Computed values

Q: What does PET-OMat-S (machine-learned potential) give for RbZnP (P63/mmc)?
A: The shear modulus (Hill average) is 22.53 GPa, the Young's modulus (Hill average) is 55.54 GPa, the elastic constant C11 is 99.37 GPa, the elastic constant C12 is 29.27 GPa, the elastic constant C13 is 8.51 GPa and the elastic constant C33 is 47.66 GPa.

Q: What does PET-OMAD-S+D3(BJ) (machine-learned potential) give for InGa5Se5S (Cm)?
A: The shear modulus (Hill average) is 22.76 GPa, the Young's modulus (Hill average) is 56.98 GPa and the Poisson's ratio (Hill average) is 0.252.

Q: What does r2SCAN+rVV10 give for SnO (Pmn21) (+0.75% shear strain between [100] and [010])?
A: The energy relative to the unstrained cell is 0.021 meV/atom and the shear stress is 0.049 GPa.

Task: estimate the DFT (PBEsol) result for CdSiBi2 (I-42d) (remark: without LO-TO splitting).
Answer: top optical phonon 296 cm-1

Q: What does DFT (PBEsol) give for TiNbNi (Ima2)?
A: The longitudinal speed of sound in a polycrystal is 5.721 km/s, the transverse speed of sound in a polycrystal is 2.534 km/s and the elastic Debye temperature is 347.3 K.

Task: estimate the WC result for MnCu (P4/mmm).
Answer: density of states within about 0.4 eV of the Fermi level 0.719 states/eV per atom and largest spin moment on one atom 2.805 μB

Task: estimate the r2SCAN meta-GGA result for Ag2ZnI4 (P-42m) (remark: without LO-TO splitting).
Answer: top optical phonon 171 cm-1

Q: What does B1WC give for AuGaTe2 (I-42d)?
A: The volume is 29.1 Å³/atom.

Task: estimate the DFT (PBEsol) result for La2SnSe4 (C2/m).
Answer: transverse speed of sound in a polycrystal 1.730 km/s and elastic Debye temperature 182.5 K

Q: What does DD-PBE0 give for RbAgSe (P4/nmm)?
A: The calculated band gap is 1.58 eV.

Q: What does vdW-DF3-opt2 give for Ir2CoNiGe8 (I4/mmm)?
A: The density of states within about 0.4 eV of the Fermi level is 0.362 states/eV per atom.

Task: estimate the vdW-DF3-opt1 result for RuAsSe (P21/c).
Answer: calculated band gap 0.62 eV